According to harmonic transition-state theory on optB88-vdW//rev-vdW-DF2, the elementary step *H$_{2}$ → 2 *H on Ru(0001) in the presence of 1.3 adsorbed EtCp per nm² (slab area 1.59 × 10⁻¹⁴ cm² per cell) (remark: the same calculation in rev-vdW-DF2 missed its lab check on clean surfaces' barriers; an adsorbed state may be short-lived) has a log10 of the forward rate constant in s⁻¹ (200 °C) of 13.0, a log10 of the forward rate constant in s⁻¹ (300 °C) of 13.1 and a log10 of the forward rate constant in s⁻¹ (400 °C) of 13.1. At the harmonic transition-state theory on optB88-vdW//rev-vdW-DF2 level, the reaction MoF* → Mo* + F* on Mo(110) (remark: the same calculation in rev-vdW-DF2 missed its lab check on barriers) shows a log10 of the forward rate constant in s⁻¹ (200 °C) of 6.8, a log10 of the forward rate constant in s⁻¹ (300 °C) of 7.8, a log10 of the forward rate constant in s⁻¹ (400 °C) of 8.5 and a log10 of the backward rate constant in s⁻¹ (300 °C, per site at unit coverages) of 9.3. According to harmonic transition-state theory on r2SCAN+rVV10//rev-vdW-DF2, CH$_{2}$CHC(O)CHCHCHC* + O* → CH$_{2}$CHC(O)CHCCHC* + OH* on Rh(111) (remark: the same calculation in rev-vdW-DF2 missed its lab check on barriers; the slab's lower magnetic state isn't used) has a log10 of the forward rate constant in s⁻¹ (200 °C, per site at unit coverages) of -2.6, a log10 of the forward rate constant in s⁻¹ (300 °C, per site at unit coverages) of 0.2, a log10 of the forward rate constant in s⁻¹ (400 °C, per site at unit coverages) of 2.2 and a log10 of the backward rate constant in s⁻¹ (300 °C, per site at unit coverages) of 1.7. According to harmonic transition-state theory on rev-vdW-DF2, Ir(acac)2* + H* → Ir(acac)* + Hacac* on Ir(111) (Hacac: acetylacetone (enol), acac: acetylacetonate) (remark: this method missed its lab check on barriers; the saddle is only one stage's, and another may be higher; the barrier may be too low, as DFT didn't follow the whole path; DFT didn't follow the whole path) has a log10 of the forward rate constant in s⁻¹ (200 °C, per site at unit coverages) of 2.4, a log10 of the forward rate constant in s⁻¹ (300 °C, per site at unit coverages) of 4.3, a log10 of the forward rate constant in s⁻¹ (400 °C, per site at unit coverages) of 5.5 and a log10 of the backward rate constant in s⁻¹ (300 °C, per site at unit coverages) of 4.1.